compound & case & functional & remark & result \\
\hline
C adatom on the Si-terminated TaSi$_2$(10$\bar{1}$2) surface & C coverage 1.0 atoms/nm², lowest-energy site & rev-vdW-DF2 & this method missed its lab check on pure metals & C adsorption energy relative to gas-phase CH$_4$ − 2 H$_2$ (negative = exothermic) 1.87 eV \\
Al(CH3)3 adsorbed on the bare ZrN(100) surface & intact molecule, surface coverage 0.73 nm^-2 & vdW-DF2 & the same calculation in r2SCAN+rVV10 missed its lab check & E(adsorbate/surface) − E(surface) − ½E(Al2Me6) -1.42 eV \\
BH$_3$-adsorbed α-cristobalite SiO$_2$ (101) surface, 4.9 single silanol groups/nm² & intact molecule, surface coverage 0.61 nm^-2 & rev-vdW-DF2//r²SCAN+rVV10 & the same calculation in r2SCAN+rVV10 missed its lab check & adsorption energy with respect to 1/2 B$_2$H$_6$(g) 0.14 eV \\
H-covered (0001) surface of AlN & reaction GaCl(g) → GaCl* (adsorption of a growth species), fractional H surface coverage 0.75, slab supercell with 1.00 nm² surface area per side & ωB97M-V//r²SCAN+rVV10 & not checked against measurements; includes a rearrangement of the surface; other bonds change too & adsorption energy E$_{ads}$ (negative if bound) -2.54 eV \\
AlCl3 on H-terminated Si0.5Ge0.5(100)-(2×1), with one H per dimer atom & non-dissociative adsorption, θ = 0.82 nm⁻² & HSE06-D3//r²SCAN+rVV10 & not checked against measurements; one random arrangement of the alloy & adsorption energy with respect to 1/2 Al$_2$Cl$_6$(g) -0.27 eV \\
AlMe3 adsorbed on bare anatase TiO2(101) & intact molecule, surface coverage 0.86 nm^-2 & r²SCAN+rVV10 & not checked against measurements & E(adsorbate/surface) − E(surface) − ½E(Al2Me6) -1.09 eV \\
AlMe2Cl adsorbed on fluorinated β-Ga2O3(010), with 2.9 terminal F and 8.7 bridging F per nm² & intact molecule, surface coverage 0.73 nm^-2 & HSE06-D3//r²SCAN+rVV10 & not checked against measurements; the surface is metastable, as it has a lower form; at best metastable, as a reacted form is lower in r2SCAN+rVV10 & adsorption energy relative to ½ [AlMe2Cl]2 -1.60 eV \\
AlMe3 adsorbed on Si(100)-(2×1), with one H on each dimer atom & coverage 0.85 per nm², intact & rev-vdW-DF2//r²SCAN+rVV10 & not checked against measurements & E(adsorbate/surface) − E(surface) − ½E(Al2Me6) -0.05 eV \\
AlCl3 on β-Si3N4(0001) with 6.0 Si-H and 6.0 NH per nm² & non-dissociative adsorption, θ = 0.67 nm⁻² & r²SCAN+rVV10 & not checked against measurements & adsorption energy with respect to 1/2 Al$_2$Cl$_6$(g) -0.87 eV \\
AlCl3 on clean amorphous Al2O3 & non-dissociative adsorption, θ = 0.90 nm⁻² & RPBE-D3//r²SCAN+rVV10 & not checked against measurements; partly dissociated, with a bond stretched by over 18%; one small patch, and a learned potential made the glass; a bond of the surface opens & adsorption energy with respect to 1/2 Al$_2$Cl$_6$(g) -2.59 eV \\
AlCl3 adsorbed on bare tetragonal W2N(001), of the β-Mo2N type & coverage 0.68 per nm², intact & r²SCAN+rVV10 & this method missed its lab check; the surface is metastable, as it has a lower form; at best metastable, as a reacted form is lower in r2SCAN+rVV10 & adsorption energy with respect to 1/2 Al$_2$Cl$_6$(g) -3.06 eV \\
AlCl3 on clean monoclinic ZrO2(-111) & non-dissociative adsorption, θ = 0.75 nm⁻² & rev-vdW-DF2//r²SCAN+rVV10 & not checked against measurements; at best metastable, as a reacted form is lower in r2SCAN+rVV10 & adsorption energy with respect to 1/2 Al$_2$Cl$_6$(g) -2.46 eV \\
AlMe2Cl adsorbed on diamond(111), with one H on each top C atom & coverage 1.14 per nm², intact & RPBE-D3//r²SCAN+rVV10 & not checked against measurements & adsorption energy relative to ½ [AlMe2Cl]2 0.15 eV \\
Cl adsorbed on Mo(110) & Cl coverage 1.8 atoms/nm², lowest-energy site & RPBE on rescaled rev-vdW-DF2 geometries & the same calculation in rev-vdW-DF2 missed its lab check on pure metals & adsorption energy (Cl taken from gaseous HCl minus ½ H2, negative if exothermic) -1.61 eV \\
atomic Cl on the Pt(111) surface & 2.1 Cl atoms/nm², most stable site & BEEF-vdW on rescaled rev-vdW-DF2 geometries & the same calculation in rev-vdW-DF2 missed its lab check on pure metals & adsorption energy (Cl taken from gaseous HCl minus ½ H2, negative if exothermic) -0.35 eV \\
AlMe2Cl adsorbed on bare GaAs(110) & coverage 0.74 per nm², intact & RPBE-D3//r²SCAN+rVV10 & the same calculation in r2SCAN+rVV10 missed its lab check & adsorption energy relative to ½ [AlMe2Cl]2 -0.74 eV \\
AlMe2Cl adsorbed on a free monolayer of MoS2, with one top S in 16 missing & intact molecule, surface coverage 0.72 nm^-2 & HSE06-D3//r²SCAN+rVV10 & not checked against measurements & adsorption energy relative to ½ [AlMe2Cl]2 -0.27 eV \\
AlMe2Cl adsorbed on aminated monoclinic HfO2(001), with 3.8 bridging NH2 and 3.8 bridging OH per nm² & intact molecule, surface coverage 0.95 nm^-2 & rev-vdW-DF2//r²SCAN+rVV10 & not checked against measurements; the surface is metastable, as it has a lower form & adsorption energy relative to ½ [AlMe2Cl]2 -1.11 eV \\
atomic O on the Si-terminated NiSi2(111) surface & 2.0 O atoms/nm², most stable site & rev-vdW-DF2 & this method missed its lab check on pure metals & adsorption energy of O relative to H$_2$O(g) − H$_2$(g) (negative = exothermic) 0.00 eV \\
AlCl3 adsorbed on GaN(0001) with NH2 on 3/4 of the top Ga atoms and NH3 on the remaining 1/4 & non-dissociative adsorption, θ = 0.95 nm⁻² & rev-vdW-DF2//r²SCAN+rVV10 & not checked against measurements; the slab has an unscreened polarization field & adsorption energy with respect to 1/2 Al$_2$Cl$_6$(g) -1.02 eV \\
(CH3)2AlCl adsorbed on unterminated InP(110) & intact molecule, surface coverage 0.68 nm^-2 & r²SCAN+rVV10 & this method missed its lab check & adsorption energy relative to ½ [AlMe2Cl]2 -1.15 eV \\
one Cl2 molecule on free-standing monolayer h-BN with a four-atom hole (one N and its three neighbours) whose 6 rim atoms are replaced by O & - & HSE06-D3(BJ) on r²SCAN+rVV10 geometries & r2SCAN+rVV10 missed its lab check on the few such cases measured & physisorption energy (negative if bound) -0.249 eV; potential energy at the intrapore minimum (free-gas limit taken as zero) 1.29 eV \\
S adsorbed on Ir(111) & S coverage 1.7 atoms/nm², lowest-energy site & rev-vdW-DF2 & this method missed its lab check on pure metals & adsorption energy of S relative to H$_2$S(g) − H$_2$(g) (negative = exothermic) -2.37 eV \\
AlCl3 on a distorted clean cubic TaN(100) surface & non-dissociative adsorption, θ = 0.65 nm⁻² & rev-vdW-DF2 & the same calculation in r2SCAN+rVV10 missed its lab check; the thin slab distorts; the surface is metastable, as it has a lower form & adsorption energy with respect to 1/2 Al$_2$Cl$_6$(g) -2.35 eV \\